First-principles data

[PET-OMat-S (machine-learned potential)] orthorhombic W4Nb3ReSn4 (space group Amm2, No. 38) (remark: without LO-TO splitting): maximum zone-center phonon frequency (no LO-TO splitting) = 220 cm-1
[r²SCAN] trigonal Zr2N2Te (space group P-3m1, No. 164), ε_[11-20] = +0.75%, uniaxial: average volume per atom = 17 Å³ per atom
[HSE06@PBE] orthorhombic LiHTe (space group Pmc2_1, No. 26), +1.5% equibiaxial strain in (100): calculated direct band gap = 2.752 eV
[GGA-PBEsol] Cr4AgZnO8 (space group F-43m): lowest zone-centre optic mode frequency (negative when imaginary) = 115.2 cm-1
[MS0] BeCu2PbSe4 (space group I-42m): DOS within ~0.2 eV of EF = 0.331 states/eV per atom
[GGA-PBEsol] rhombohedral PbZnTe2 (space group R-3m, No. 166), external pressure of 1 GPa: DOS within ~0.2 eV of EF = 0.229 states/eV per atom, Fermi-surface average of vF = 6.234 10⁵ m/s
[TM] tetragonal iron disilicide (space group I4/mmm, No. 139): DOS within ~0.2 eV of EF = 0.785 states/eV per atom, Fermi-surface average of vF = 2.695 10⁵ m/s, spin polarisation of the electronic states near the Fermi level = -55.91 %, largest atomic spin magnetic moment = 0.698 μB, energy per atom referenced to the Cmce structure = 230.1 meV per atom
[PET-OMat-S (machine-learned potential)] NiIn4 (space group I41/a): average volume per atom = 23 Å³ per atom